First-principles data

According to r2SCAN meta-GGA, orthorhombic TaVCo in Cmcm, No. 63 has a crystal density of 11.80 g cm⁻³, a decomposition energy ΔE$_d$ (compound minus competing phases) of 12 meV per atom, a cohesion energy of 5.96 eV atom⁻¹ and a Fermi-level density of states of 1.11 per eV per atom.
According to r2SCAN meta-GGA, tetragonal Ti$_6$CuZn$_2$ in I4/mmm, No. 139 has a crystal density of 5.63 g cm⁻³, a decomposition energy ΔE$_d$ (compound minus competing phases) of 2 meV per atom, a cohesion energy of 4.04 eV atom⁻¹ and a Fermi-level density of states of 0.79 per eV per atom.
According to r2SCAN meta-GGA, tetragonal Y$_3$Al$_2$ in P4$_2$/mnm, No. 136 has a crystal density of 4.08 g cm⁻³ and a cohesion energy of 4.29 eV atom⁻¹. Experiment gives Y3Al2 (phase not stated) a density of 4.101 g/cm³ (X-ray density).
At the r²SCAN+U level, monoclinic Li$_{13}$Co$_6$RuO$_{20}$ in Cm, No. 8 shows a crystal density of 4.41 g cm⁻³ and a decomposition energy ΔE$_d$ (compound minus competing phases) of 43 meV per atom.
At the r²SCAN+U level, orthorhombic Cs$_3$Co$_2$O$_5$ in P2$_1$2$_1$2$_1$, No. 19 shows a crystal density of 5.00 g cm⁻³ and a decomposition energy ΔE$_d$ (compound minus competing phases) of 74 meV per atom.
At the r2SCAN meta-GGA level, tetragonal Ba$_2$ZrTiN$_4$ in P4/nmm, No. 129 shows a crystal density of 5.69 g cm⁻³, a decomposition energy ΔE$_d$ (compound minus competing phases) of 13 meV per atom and a cohesion energy of 5.72 eV atom⁻¹.
According to r²SCAN+rVV10, monoclinic Y2O3 in C2/m has a crystal density of 5.50 g cm⁻³, a decomposition energy ΔE$_d$ (compound minus competing phases) of 22 meV per atom and a cohesion energy of 7.35 eV atom⁻¹. When Y2O3 (C2/m) is measured, the density is 5.41 g/cm³ (monoclinic, theoretical (X-ray) density). When Y2O3 (Ia-3) is measured, the cohesive energy is 7.257 eV per atom (heats of formation).
According to r2SCAN meta-GGA, YPt2In in P63/mmc has a crystal density of 12.22 g cm⁻³, a decomposition energy ΔE$_d$ (compound minus competing phases) of -26 meV per atom, a cohesion energy of 5.54 eV atom⁻¹ and a Fermi-level density of states of 0.56 per eV per atom.